DFT results

| compound | space group | functional | remark | result |
|---|---|---|---|---|
| GaNbO4 | F-43m, No. 216 | SevenNet-0 (machine-learned potential) | - | VRH shear modulus G 15.21 GPa; polycrystalline Young's modulus (Hill) 42.96 GPa; stiffness matrix element C11 93.84 GPa; stiffness matrix element C12 75.12 GPa; stiffness matrix element C44 21.07 GPa; ν_VRH 0.412 |
| Na2ZnGeTe4 | I-4, No. 82 | r2SCAN+rVV10 | doubtful: it includes the strain energy of another functional's geometry | E_f -0.57 eV atom⁻¹ |
| Ti2PtAl3 | P3m1, No. 156 | BLYP | - | volume per atom 17.2 Å³/atom |
| Ba4Mg2Sb3As | Cm, No. 8 | DFT (r2SCAN) | - | computed Eg (direct) 1.161 eV |
| BaMg2PtAu | I4mm | DFT-PBEsol | - | mean density of states in a window of roughly ±0.2 eV centred on EF 0.414 states/eV per atom; VRH shear modulus G 21.04 GPa; polycrystalline Young's modulus (Hill) 56.57 GPa; stiffness matrix element C11 79.60 GPa; stiffness matrix element C12 44.86 GPa; stiffness matrix element C13 51.58 GPa |
| B5N3PAs | Imm2, No. 44 | hybrid DFT (HSE06) | - | computed band gap 1.31 eV |
| RbAgCaH4 | I4mm | hybrid DFT (HSE06) | - | computed Eg (direct) 3.138 eV |
| normal spinel Mg2SnO4 | - | hybrid DFT (HSE06) | - | computed band gap 3.75 eV |
| SnGe3 | R-3m, No. 166 | HSE12 | - | mean density of states in a window of roughly ±0.2 eV centred on EF 0.015 states/eV per atom |
| Lu2NiZn | Amm2, No. 38 | hybrid DFT (HSE06) | - | computed band gap 0.00 eV |
| Cu3SbS4 | P-43m, No. 215 | DFT-PBEsol | - | mean density of states in a window of roughly ±0.2 eV centred on EF 0.283 states/eV per atom |
| SnGe2Br6 | C2/m, No. 12 | hybrid DFT (HSE06) | - | computed band gap 2.60 eV |